HSEsol gives a two-dimensional structure of InSiTe3 an EA of 4.32 eV. HSE12s+SOC predicts that a (11-20) slab of francium potassium chloride (FrKCl2) [R-3m] (film thickness 11.7 Å) has an EA of 1.29 eV. DFT-HSE06 predicts that a (010) slab of ClH2NdO2 [P21/m] (film thickness 3.8 Å) has an EA of 1.80 eV. DFT-HSE06 gives a (101) slab of Br4Cl2Rb2Te [I4/m] (film thickness 18.3 Å) an EA of 3.47 eV. MS1 predicts that a two-dimensional structure of tungsten molybdenum telluride (WMoTe4) [Cmm2] (1 monolayer) has an EA of 3.78 eV. DFT-HSE06 predicts that a (010) slab of lithium manganese fluoride (LiMnF4) [P21/c] (film thickness 4.6 Å) has an EA of 4.54 eV. DFT-HSE06 predicts that a two-dimensional structure of BiBrSe (remark: doubtful) has an EA of 4.87 eV. HSE06@PBE predicts that a (010) slab of CKNS [Pbcm] (film thickness 13.1 Å) has an EA of 1.31 eV. vdW-DF2 gives the (010) surface of Sn2GeSi [P21/m] (4.3 Å film, hydrogen-capped) an EA of 3.67 eV. DFT-PBEsol predicts that a (100) slab of As4Ga4InSb [Imm2] (film thickness 8.3 Å) has an EA of 4.06 eV. mTASK gives the (001) surface of BaCuAs [P213] (9.9 Å film) an EA of 0.72 eV. DFT-r2SCAN predicts that a (100) slab of Ag2S3Si [Cmc21] (film thickness 5.7 Å) has an EA of 3.33 eV. DFT-r2SCAN gives a (11-20) slab of calcium gold arsenide (CaAuAs) [P63mc] (film thickness 11.0 Å) an EA of 3.30 eV. DFT-r2SCAN gives a (110) slab of rubidium potassium manganese fluoride (RbKMnF6) [F-43m] (film thickness 5.9 Å) an EA of 4.23 eV. DFT-r2SCAN predicts that a (100) slab of cesium rhenium oxide (Cs3ReO4) [I-42m] (film thickness 13.4 Å) has an EA of 1.55 eV. TASK predicts that a neutral Te vacancy (site 2 of 2) in a sheet of Mo2SSeTe2 (36-atom cell) (remark: doubtful) has an EA of 4.07 eV. r²SCAN+D3(BJ) predicts that a two-dimensional structure of As2F12Zn [P-1] (1 monolayer) has an EA of 5.65 eV. r²SCAN+SOC predicts that a (11-20) slab of cesium neodymium sulfide (CsNdS2) [R-3m] (film thickness 4.2 Å) has an EA of 3.21 eV. DFT-r2SCAN gives a (11-20) slab of rubidium sodium lead arsenide (RbNaPb2As2) [P3m1] (film thickness 4.3 Å) an EA of 2.04 eV. HLE16 predicts that the (100) surface of CuIrS2 [C2/m] (5.8 Å film) (remark: doubtful: the cells may differ in a second way, such as a distortion that only some of them made, so their differences needn't come from the stated change) has an EA of 3.82 eV. SOGGA gives a two-dimensional structure of F2O2U [R-3m] (3 ML) an EA of 6.28 eV. DFT (LDA) gives a (100) slab of Ba2O8Si3 [P21/c] (film thickness 12.4 Å) an EA of 1.74 eV. DFT-r2SCAN predicts that a (100) slab of Ca2GeP2 [Cmc21] (film thickness 3.8 Å) has an EA of 1.70 eV. HISS gives a (100) slab of yttrium iron fluoride (YFeF6) [C2/m] (film thickness 7.9 Å) an EA of 7.59 eV.